DFT results

We ran r²SCAN on dilute-limit Ag incorporation in TiSi2-type titanium digermanide (remark: it replaces Ge) and found that its solution energy referenced to the solute chemical potential at saturation is 1.31 eV and its ΔV is 6.0 Å³ per solute atom.
We ran r²SCAN on dilute-limit Ag incorporation in Ti2AlC MAX phase in P6_3/mmc (remark: it replaces Al) and found that its solution energy referenced to the solute chemical potential at saturation is 0.57 eV and its ΔV is 0.6 Å³ per solute atom.
We ran r²SCAN on a dilute Ga solute in YPd2Ge2 in I4/mmm (remark: it replaces Ge) and found that its solution energy referenced to the solute chemical potential at saturation is 0.24 eV and its ΔV is 0.2 Å³ per solute atom.
When dilute-limit Sn incorporation in NiSi (nickel monosilicide) in Pmmn is calculated with r²SCAN (remark: it replaces Si), the solution energy referenced to the solute chemical potential at saturation is 1.73 eV and the ΔV is 10.3 Å³ per solute atom.
We ran r²SCAN on dilute-limit Al incorporation in Ba2IrO4 in I4/mmm (remark: it replaces Ir) and found that its solution energy referenced to the solute chemical potential at saturation is 0.17 eV and its ΔV is -3.9 Å³ per solute atom.
When dilute-limit Co incorporation in L10 platinum manganese is calculated with r²SCAN (remark: it replaces Mn), the solution energy referenced to the solute chemical potential at saturation is 0.12 eV, the ΔV is -1.8 Å³ per solute atom and the magnetic moment of the solute atom is 2.2 Bohr magnetons.
We ran r2SCAN+rVV10 on a dilute Ta solute in PtTe2 in P-3m1 (remark: it replaces Pt) and found that its solution energy referenced to the solute chemical potential at saturation is 1.46 eV, its ΔV is 6.0 Å³ per solute atom and its magnetic moment of the solute atom is 0.7 Bohr magnetons.
We ran r²SCAN on a dilute Cu solute in Ti3InN in Pm-3m (remark: it replaces In) and found that its solution energy referenced to the solute chemical potential at saturation is 0.11 eV and its ΔV is -7.6 Å³ per solute atom.